Calculations on a F substitutional on O next to a F substitutional on O (F_O–F_O) in α-quartz GeO2 (charge -1, spin 1/2, about C1 symmetry, nucleus: O with 2 Ge at 1.72 to 1.82 Å, 1.82 Å from the atom with the most spin, the lower in isotropic coupling's size of 2 such) with HSE06 (remark: this charge is never the stable one) yield a p-orbital spin population in the atom's PAW sphere of 0.040 electrons.

Calculations on adsorbed Sn cluster of size n = 4 on Ir(111) (unreacted with the surface) with r2SCAN+rVV10 (remark: this method missed its lab check) yield an E(heaped or upright) − E(flat-lying) of 2.08 eV.

With HSE06, we obtain for a Cd substitutional on Si (Cd_Si) in alpha-quartz SiO2 (No. 154) (charge +1, spin 3/2, about C1 symmetry, nucleus: O with 1 Si at 1.59 Å and 1 Cd at 2.02 Å, 2.58 Å from the atom with the most spin) (remark: a lower, rearranged state exists) an isotropic ¹⁷O HFCC of -14.0 MHz, a ¹⁷O dipolar hyperfine coupling T (A∥ = a_iso + 2T) of -3.56 MHz, a nuclear quadrupole coupling constant of ¹⁷O of 3.55 MHz, an EFG asymmetry parameter η of 0.65, a N↑ − N↓ in the atom's Voronoi cell of 0.073 electrons and a spin-up minus spin-down s occupation in the atom's PAW sphere of 0.006 electrons.

With PBEsol ΔSCF on r2SCAN+rVV10 geometries, we obtain for a surface Ti atom (bonded to 8 Si, and to F of the adsorbate; 0.1 Å above the adsorbate-free surface's top heavy atom; one of 3 alike) beside reacted TaF5 (split into F4Ta (on Si and Ti) and F (on Ti)) on bare C54-phase TiSi2(001) (coverage 0.64 per nm²) (remark: its lab check passed, but had no case like this; the thin slab distorts; the surface is metastable, as it has a lower form; its calibration, in a metal, may not carry over; other products may be lower) a Ti 2p3/2 BE (vs. E_F, one-point calibration to experiment) of 454.12 eV.

Calculations on a Zn atom (bonded to 3 O; to 4 O without the defect; 1.63 Å from the defect) at an O vacancy with one H 2.9 Å away (charge -1; as H on metal; the missing O was bonded to 1 In and 3 Zn; the metals nearest to the vacant site are Zn at 1.5 Å, Zn at 1.6 Å, Zn at 1.9 Å, In at 2.7 Å and In at 2.9 Å) in amorphous In-Zn oxide (In:Zn = 1:2) with r2SCAN (remark: not checked against measurements; a learned potential made the glass; metals trap two of the electrons, and in HSE06 such forms are almost never as stable as charge +1; without the cell's charged background, about 0.2 eV higher per unit of positive charge; with the core hole its sign may differ) yield an initial-state zinc 1s core-electron binding energy minus its mean value in the film without defects of 0.79 eV and a defect-induced initial-state shift in the Zn 1s binding energy of the same atom of 0.97 eV.

With PBEsol ΔSCF on r2SCAN+rVV10 geometries, we obtain for a surface As atom (bonded to 3 Ga, and to Al of the adsorbate; 0.2 Å below the adsorbate-free surface's top heavy atom) beside intact adsorbed AlMe2(OiPr) on bare, unpassivated (110) GaAs (coverage 0.74 per nm²) (remark: its lab check passed, but had no case like this; its calibration, in a metal, may not carry over) a binding energy E_b of the arsenic 3d5/2 level with respect to the vacuum level of the surface without adsorbates (calibrated to one measured line) of 45.87 eV.

Calculations on the band of the antisymmetric Si-N stretch of N bonded to Hf and two Si (one mode per cell) at the reacting site after the step N-H* + HfCl4 → N-HfCl3* + HCl on β-Si3N4(0001) with NH2 and NH coverages of 6.0 and 6.0 nm⁻² (1.5 nm² cell) with PBEsol (remark: such values missed their lab check in r2SCAN+rVV10; the product may have lower forms) yield a ν̃_harm of 1031 1/cm.

With r2SCAN+rVV10, we obtain for the reaction Ge-Se + H2O → Ge-OH + H-Se of one molecule with one Ge-Se bond in amorphous GeSe (at one 2.47 Å bond picked as typical, with the attacked Ge bonded to 2 Se and 2 Ge, and the leaving Se to 3 Ge at angles of 111° and 116° to the bond, before the molecule comes) (remark: a learned potential made the glass) a Bader charge on Ge at the site of attack of 0.47 e and an atoms-in-molecules (AIM) net charge of the leaving selenium of -0.64 e.